DFT results

* SiC [F-43m], slip by 1/2[1-10] on (111), in the shuffle set, under 2% tensile biaxial strain in the plane: HSE06 on r2SCAN geometries (remark: not checked against measurements) unstable stacking fault energy γ_usf with in-plane relaxation also allowed 3926 mJ/m²